Calculated properties

Formula; Space group; System; Functional; Remark; Result
Ta2AlC; P63/mmc; vacancy-mediated Si diffusion, Al-site substitutional–vacancy pair, vacancy also on the Al site; PBEsol on r²SCAN geometries; "not checked against measurements; activation energies built on it missed their lab check"; "barrier to migration parallel to the (001) plane 0.74 eV; highest transition-state energy among the impurity hops, referenced to the ground-state impurity–vacancy complex 0.54 eV"
the aqueous cleavage of the Si-N bond of Si(OSiH3)(NH2)2-NHSiH3 (a cluster model of silicon oxynitride) by H3PO4 with H3O⁺; -; 3 further explicit waters, etchant at 1 mol/L, its parts already together, associative path; ωB97M-V/SMD//B3LYP-D4; "this method missed its lab check; probably overstates the barrier, as another protonated group would leave first; ωB97M-V's Si-N barriers are far below those from measured etch rates"; "ΔG‡ at 25 °C (maximum rise in G from the reactants or any prior minimum) 37.1 kJ/mol; base-10 logarithm of the per-bond Eyring rate in s⁻¹ at 25 °C and a pre-associated etchant concentration of 1 mol L⁻¹ 6.3"